DFT results

DFT (r2SCAN) gives L11 PtCu (+3% (0001) biaxial strain, out-of-plane dimension fixed) a ρ0λ along c of 18.63 10⁻¹⁶ Ω m², a strain energy of 34.90 meV atom⁻¹ and a mean in-plane normal stress in the tension-positive convention of 12.65 GPa.